{"compound": "Au1 C1 Hf1 Ti2", "space_group": "P4/mmm", "method": "r²SCAN", "interband ε2 at 0.5 eV": 18, "interband ε2 at 0.75 eV": 14, "interband ε2 at 1 eV": 20, "interband ε2 at 1.25 eV": 22, "interband ε2 at 1.5 eV": 21, "interband ε2 at 2 eV": 21}
{"compound": "Pd2 Rh1 Si1", "space_group": "Fmmm", "method": "r²SCAN", "interband ε2 at 3 eV": 14, "interband ε2 at 5 eV": 7.2}
{"compound": "Ca1 Fe4 P12", "space_group": "Im-3", "method": "r²SCAN", "interband ε2 at 3 eV": 17, "interband ε2 at 5 eV": 19}
{"compound": "SrPt2Au4", "space_group": "I4/mmm", "method": "r²SCAN", "interband ε2 at 3 eV": 12, "interband ε2 at 5 eV": 6.0}
{"compound": "Ni3Ga7", "space_group": "Im-3m", "method": "r²SCAN", "interband ε2 at 3 eV": 21, "interband ε2 at 5 eV": 9.9}
{"compound": "Ge1 La1 Pd1 Sn1", "space_group": "Cmcm", "method": "r²SCAN", "interband ε2 at 3 eV": 13, "interband ε2 at 5 eV": 8.6}
{"compound": "Ag2 Al2 Sr1", "space_group": "I4/mmm", "method": "r²SCAN", "interband ε2 at 0.5 eV": 36, "interband ε2 at 0.75 eV": 23, "interband ε2 at 1 eV": 21, "interband ε2 at 1.25 eV": 21, "interband ε2 at 1.5 eV": 23, "interband ε2 at 2 eV": 14}
{"compound": "Hf2 Mn1 Zn1", "space_group": "P4/mmm", "method": "r²SCAN", "interband ε2 at 3 eV": 15, "interband ε2 at 5 eV": 9.4}
{"compound": "Ga1 Rh2 Sn1 Sr1", "space_group": "P4/nmm", "method": "r²SCAN", "interband ε2 at 0.5 eV": 73, "interband ε2 at 0.75 eV": 47, "interband ε2 at 1 eV": 32, "interband ε2 at 1.25 eV": 27, "interband ε2 at 1.5 eV": 23, "interband ε2 at 2 eV": 16}
{"compound": "Al1 Ga1 La2", "space_group": "P4/mmm", "method": "r²SCAN", "interband ε2 at 3 eV": 10, "interband ε2 at 5 eV": 6.0}
{"compound": "Ni2 Zn1 Zr1", "space_group": "P63/mmc", "method": "r²SCAN", "interband ε2 at 0.5 eV": 76, "interband ε2 at 0.75 eV": 49, "interband ε2 at 1 eV": 23, "interband ε2 at 1.25 eV": 23, "interband ε2 at 1.5 eV": 25, "interband ε2 at 2 eV": 16}
{"compound": "Ag3 Mg4 Rh2", "space_group": "P-3m1", "method": "r²SCAN", "interband ε2 at 3 eV": 8.8, "interband ε2 at 5 eV": 3.4}
{"compound": "LaY2P3", "space_group": "P-3m1", "method": "r²SCAN", "interband ε2 at 3 eV": 8.6, "interband ε2 at 5 eV": 8.9}
{"compound": "MgZn2Cr3O8", "space_group": "R-3m", "method": "r2SCAN+U", "interband ε2 at 0.5 eV": 10, "interband ε2 at 0.75 eV": 2.0, "interband ε2 at 1 eV": 0.91, "interband ε2 at 1.25 eV": 1.1, "interband ε2 at 1.5 eV": 0.51, "interband ε2 at 2 eV": 0.41}
{"compound": "Co1 Sn3 Y1", "space_group": "I4mm", "method": "r²SCAN", "interband ε2 at 3 eV": 20, "interband ε2 at 5 eV": 9.4}
{"compound": "PdPtSe2", "space_group": "P-4m2", "method": "r²SCAN", "interband ε2 at 3 eV": 13, "interband ε2 at 5 eV": 7.4}
{"compound": "Ag2 Sc1 Sn2 Y1", "space_group": "P3m1", "method": "r²SCAN", "interband ε2 at 3 eV": 14, "interband ε2 at 5 eV": 8.8}
{"compound": "Cu2 Si1", "space_group": "Immm", "method": "r²SCAN", "interband ε2 at 3 eV": 11, "interband ε2 at 5 eV": 8.3}
{"compound": "YScPtCu", "space_group": "Amm2", "method": "r²SCAN", "interband ε2 at 0.5 eV": 64, "interband ε2 at 0.75 eV": 65, "interband ε2 at 1 eV": 45, "interband ε2 at 1.25 eV": 29, "interband ε2 at 1.5 eV": 20, "interband ε2 at 2 eV": 12}
{"compound": "Fe1 Pu1 Ru1 U1", "space_group": "F-43m", "method": "r²SCAN", "interband ε2 at 0.5 eV": 55, "interband ε2 at 0.75 eV": 44, "interband ε2 at 1 eV": 51, "interband ε2 at 1.25 eV": 60, "interband ε2 at 1.5 eV": 57, "interband ε2 at 2 eV": 50}
{"compound": "In2 Mg1", "space_group": "Immm", "method": "r²SCAN", "interband ε2 at 0.5 eV": 80, "interband ε2 at 0.75 eV": 50, "interband ε2 at 1 eV": 42, "interband ε2 at 1.25 eV": 50, "interband ε2 at 1.5 eV": 37, "interband ε2 at 2 eV": 20}
{"compound": "Ba2 Ge3 Pt4 Zn1", "space_group": "P-4m2", "method": "r²SCAN", "interband ε2 at 0.5 eV": 69, "interband ε2 at 0.75 eV": 43, "interband ε2 at 1 eV": 27, "interband ε2 at 1.25 eV": 18, "interband ε2 at 1.5 eV": 17, "interband ε2 at 2 eV": 12}
{"compound": "Pd1 Rh1 Si1", "space_group": "F-43m", "method": "r²SCAN", "interband ε2 at 0.5 eV": 13, "interband ε2 at 0.75 eV": 13, "interband ε2 at 1 eV": 15, "interband ε2 at 1.25 eV": 17, "interband ε2 at 1.5 eV": 20, "interband ε2 at 2 eV": 19}
{"compound": "Ba2Ag2Au15", "space_group": "R-3m", "method": "r²SCAN", "interband ε2 at 0.5 eV": 146, "interband ε2 at 0.75 eV": 66, "interband ε2 at 1 eV": 29, "interband ε2 at 1.25 eV": 20, "interband ε2 at 1.5 eV": 17, "interband ε2 at 2 eV": 10}